Calculated properties

| Compound | Symmetry | Case | Method | Calculated band gap E_g [eV] |
|---|---|---|---|---|
| Ni2LaGe | Cmcm, orthorhombic | -0.8% biaxial strain in the (001) plane | HSE06 hybrid DFT | 0.00 |